Computed values

Within r²SCAN+rVV10, P6/mmm SrPd5(0001) on C2/c Al2Ge2O7(11-1) is found to have a shortest interatomic distance across the interface of 2.15 Å.

an AlSb(110)/ScAlN2(110) [wurtzite (10-10)] stack was studied in r²SCAN+rVV10, where its ideal work of separation equals 1.36 J/m², its shortest interatomic distance across the interface equals 1.86 Å and its interface dipole Δ equals 2.18 eV.

a ScS(100)/SrO2(001) stack was studied in r²SCAN+rVV10 (remark: this method failed a lab check: work of separation), where its ideal work of separation equals 5.99 J/m².

Within r²SCAN+rVV10, an YAlO3(110)/hexagonal Co(10-11) stack (remark: an idealized interface; this method failed its lab check) is found to have an inverse interface capacitance with both electronic and lattice screening of -0.4 m²/F and an extra SiO₂-equivalent thickness with electronic and lattice screening of -0.1 Å.

Within r²SCAN+rVV10 with HSE06 band edges, F-43m AlSb(110) on I-42d CuAlTe2(110), fit 2 (remark: this method missed its lab check) is found to have a VBO (AlSb − CuAlTe2) of 0.37 eV and a CBO (AlSb − CuAlTe2) of -0.19 eV.

TaZr on amorphous Al2O3 was studied in DFT-r2SCAN (remark: a learned potential made the glass; this method failed a lab check: effective work function on HfO₂), where its EWF equals 3.696 eV.

Within DFT-r2SCAN, PdPb2 on AlGaN2(000-1) is found to have an areal energy density of the interface of 1.92 J/m².

Within r²SCAN+rVV10 with HSE06 band edges, R-3m Bi3Se4(0001) on P63mc BeO(10-10) (remark: this method failed a lab check: a barrier's change between two metals on one substrate) is found to have an Ec − EF at the interface of 5.98 eV and an EF − Ev at the interface of 3.61 eV.

a Mo2B contact to β-Ga2O3(100) was studied in r²SCAN with HSE06 band edges (remark: this method failed its lab check), where its Ec − EF at the interface equals 0.34 eV and its EF − Ev at the interface equals 3.84 eV.

Within dielectric-dependent PBE0, the a-HfO2/SiGe3 interface (remark: a learned potential made the glass; this method failed its lab check) is found to have a computed energy gap of the insulator of 6.232 eV.

Within DFT-r2SCAN, the Si0.5Ge0.5/Ge(001) heterojunction with Na incorporated interstitially at the interface (1.55·10¹⁴ at./cm²) (remark: the alloy is an ordered stand-in) is found to have an E(interstitial in Ge interior) − E(main interface site) of 0.06 eV, an energy change on moving from the main interface site to an interstitial site in the interface of 0.00 eV and a ΔE (interstitial in Si0.5Ge0.5 interior minus main interface site) of 0.03 eV.

Within r²SCAN+rVV10, Pm-3m SrTiO3(110), distorted by relaxation, on monolayer WS2 (remark: an idealized interface; this method failed its lab check) is found to have a frozen-ion inverse interfacial capacitance of 9.7 m²/F and an interface contribution to EOT (frozen ions) of 3.3 Å.